Computed values

PBEsol run on VAuS₂ in R-3m finished: Debye temperature from elastic constants = 340.7 K
PET-OMat-S+D3(BJ) (machine-learned potential) run on NbSrSbO₆ in P312 finished: Debye temperature from elastic constants = 387.0 K
HSE03 run on CdSiF₆ in R-3 finished: Debye temperature from elastic constants = 312.9 K
PBEsol run on Pd₂In₄LiSr in Immm finished: Debye temperature from elastic constants = 197.5 K
HSE06 run on Ba2Ca2As2O in I4/mmm finished: Debye temperature from elastic constants = 299.1 K
r2SCAN run on Ag₂LaMg in R-3m finished: Debye temperature from elastic constants = 208.3 K
PBEsol run on AlCuRh₂ in P4mm finished: Debye temperature from elastic constants = 406.9 K
PBEsol run on PtBa₄P in P2/m finished: Debye temperature from elastic constants = 96.63 K
PBEsol run on CoMn in P-6m2 finished: Debye temperature from elastic constants = 634.9 K
PBEsol run on Mo₂Ta₂CN₃ in Pmm2 finished: Debye temperature from elastic constants = 640.4 K
PBEsol run on Na₂GeSeTe in P2₁/m finished: Debye temperature from elastic constants = 161.7 K
PBEsol run on SnSrSSe in Pmm2 finished: Debye temperature from elastic constants = 235.2 K
PBEsol run on CuRhIr₂ in I-4m2 finished: Debye temperature from elastic constants = 401.6 K
r2SCAN run on GaCdAsS in R3m finished: Debye temperature from elastic constants = 286.9 K
r2SCAN run on Al₂Ga₂N₃Sb in Cmm2 finished: Debye temperature from elastic constants = 439.6 K
PBEsol run on Zn₃BeO₄ in P-4m2 finished: Debye temperature from elastic constants = 486.1 K
PET-MAD-S 1.6 (machine-learned potential) run on Ga3BP4 in Pmm2 finished: Debye temperature from elastic constants = 510.6 K
PBEsol run on CaInAuAl in Cmc21 finished: Debye temperature from elastic constants = 286.8 K
PBEsol run on InZn₂CoMg₂ in C2/m finished: Debye temperature from elastic constants = 376.5 K
PBEsol run on CaCu2O3 in Cmmm finished: Debye temperature from elastic constants = 454.7 K
MACE-MPA-0 (machine-learned potential) run on Ge7C in Pm finished: Debye temperature from elastic constants = 310.8 K
PET-MAD-S 1.6 (machine-learned potential) run on Hg₂Li₂RbCsTe₄ in Cmm2 finished: Debye temperature from elastic constants = 117.3 K
PBEsol run on BaCsP in P4/nmm finished: Debye temperature from elastic constants = 134.6 K
PET-OMAD-S (machine-learned potential) run on monoclinic zirconium(IV) oxide finished: Debye temperature from elastic constants = 561.5 K
MACE-MPA-0 (machine-learned potential) run on La2Hf2O7 in C2/m finished: Debye temperature from elastic constants = 260.5 K
PBEsol run on Ba₂GeSiN₄ in I-4 finished: Debye temperature from elastic constants = 395.1 K
PBEsol run on V2TaSn in Cmcm finished: Debye temperature from elastic constants = 365.4 K
PBEsol run on PbCoFe₂ in F-43m finished: Debye temperature from elastic constants = 286.1 K
PET-MAD-S 1.6 (machine-learned potential) run on GaIn₅P₆ in C222 finished: Debye temperature from elastic constants = 306.0 K
PBEsol run on PbSnSi₂O₈ in Cmm2 finished: Debye temperature from elastic constants = 605.3 K
PET-OMat-S (machine-learned potential) run on MgZnHfTiN4 in P2/m finished: Debye temperature from elastic constants = 563.1 K
PBEsol run on Pb6SSe5 in C2/m finished: Debye temperature from elastic constants = 209.5 K